realgar (As4S4) (P21/c)
functional: Boltzmann transport at a constant relaxation time (r²SCAN's bands fitted to HSE06's, with spin-orbit coupling)
inertial (conductivity) effective mass at 10²¹ holes/cm³ and 600 K: 4.28 m0
p-type Seebeck coefficient S (CRTA, p = 10²¹ cm⁻³, T = 600 K): 138 uV/K
thermoelectric power factor (PF) anisotropy ratio, best/worst axis, with electron doping optimized for the best axis (T = 600 K): 2.1
thermoelectric power factor (PF) anisotropy ratio, best/worst axis, with hole doping optimised for the best axis (T = 600 K): 2.1
complexity factor N_v*K* for n-type doping of 10²¹ carriers/cm³ at 600 K: 0.4
p-type Fermi surface complexity factor N_v*K* (10²¹ cm⁻³, 600 K): 0.5

Ca3PbTe4 (Pmmm)
functional: Boltzmann transport at a constant relaxation time (r²SCAN's bands fitted to HSE06's, with spin-orbit coupling)
inertial (conductivity) effective mass at 10²¹ holes/cm³ and 600 K: 0.48 m0
p-type Seebeck coefficient S (CRTA, p = 10²¹ cm⁻³, T = 600 K): 76 uV/K
thermoelectric power factor (PF) anisotropy ratio, best/worst axis, with electron doping optimized for the best axis (T = 600 K): 182.2
thermoelectric power factor (PF) anisotropy ratio, best/worst axis, with hole doping optimised for the best axis (T = 600 K): 15.9
complexity factor N_v*K* for n-type doping of 10²¹ carriers/cm³ at 600 K: 2.2
p-type Fermi surface complexity factor N_v*K* (10²¹ cm⁻³, 600 K): 4.5